Computed values

We ran transition-state theory on optB88-vdW//r2SCAN+rVV10 on the reaction MoO2Cl2 → MoO2Cl* + Cl* at a full inhibitor layer of butanethiol (bound by BuSH → C4H9S* + ½ H2; 5.7 per nm²) on Ru(0001) + (2×2)-O_hcp at θ = 1/4 (at a gas pressure of 10 Pa, in a 1.76 nm² simulation cell) (remark: not checked against measurements; from a constrained structure, not a true saddle; the inhibitors move aside, over an unknown barrier; the product can fall back, so it assumes a further step that takes 1 s; the top may be a constrained point on the way into the layer; with estimated vibrations) and found that its log10(net TOF / s⁻¹) at 250 °C, without competing reactions is -23.6, its log10(net TOF / s⁻¹) at 400 °C, without competing reactions is -21.3 and its log10(net TOF / s⁻¹) at 550 °C, without competing reactions is -19.8.
We ran optB88-vdW//r2SCAN+rVV10 on the reaction [C4H9S]* + MoO2Cl2 → Cl* + [C4H9S]MoO2Cl at a full inhibitor layer of butanethiol (bound by BuSH → C4H9S* + ½ H2; 6.1 per nm²), less one molecule per cell, on bare W(110) (1.48 nm² cell) (remark: not checked against measurements; the reference layer relaxed to a lower form; the top may be a constrained point on the way into the layer) and found that its transition-state level, with the zero of energy at the separated reactants is -0.42 eV.